Calculated properties

r2SCAN ΔSCF on r2SCAN+rVV10 geometries predicts that a C atom (in C5H14NOSn; bonded to H, 2 C and Sn) of the adsorbed product of the step O-Sn(iPr)(NMe2)2* + H2O → O-Sn(iPr)(NMe2)(OH)* + HNMe2 (earlier: Sn(iPr)(NMe2)3 binds at O-H and loses NMe2 as HNMe2) on OH-terminated amorphous InGaZnO4 (6.9 OH nm⁻²) (coverage = 0.86/nm2) (remark: its lab check passed, but had no case like this; one small patch, and a learned potential made the glass; the surface is metastable, as it has a lower form; the product may have lower forms) has a C 1s BE (vs. E_vac of the adsorbate-free surface, one-point calibration to experiment) of 289.50 eV.
RPBE ΔSCF on r2SCAN+rVV10 geometries predicts that a C atom (bonded to N and 2 C, and to Pd of the surface) of intact adsorbed aniline on clean (111) surface of palladium (coverage = 0.95/nm2) (remark: its lab check passed, but had no case like this) has a C 1s core-level binding energy relative to E_F (calibrated against one experimental peak) of 285.51 eV.